DFT results

PET-OMat-S (machine-learned potential) run on CuAuAgZn4 intermetallic (P2/m) (remark: doubtful) finished: E_mix (ref. Au2AgZn4 and Cu2AgZn4, both R-3m) = 9.519 meV atom⁻¹